Simulation summary

r2SCANh predicts that TiZn16Ge15As8P24 (P1) has a volume of 20.5 Å³/atom.
r2SCAN meta-GGA predicts that AlCdSbS (#160) has a volume of 27.3 Å³/atom.
HSE06 hybrid DFT predicts that Tl2HfTe3 (P21/m) has a volume of 34.6 Å³/atom.
HSE06 hybrid DFT gives SnIn2ZnSb4 (#121) a volume of 33.4 Å³/atom.
r2SCAN+rVV10 gives ScOI (C2/m) a volume of 22.3 Å³/atom.
HSE06 hybrid DFT predicts that In5As3Se3 (#8) has a volume of 29.6 Å³/atom.
r2SCAN+rVV10 gives CuPrGe2 (#63) a volume of 19.3 Å³/atom.
HSE06 hybrid DFT predicts that Nb6Mn3O11 (#164) has a volume of 12.1 Å³/atom.